Computed values

Compound; Symmetry; Case; Functional; Remark; Energy of formation [eV]
rhombohedral Ca3Lu4O9; R3; neutral Lu vacancy (site 4 of 4), 32-atom supercell, referenced to the pure elements; r2SCAN; -; 13.37
hexagonal ordered Hf0.75Zr0.25N; P-6m2; neutral Hf vacancy (site 2 of 2), 32-atom supercell, referenced to the pure elements; AM05; doubtful: it includes the strain energy of another functional's geometry; 4.42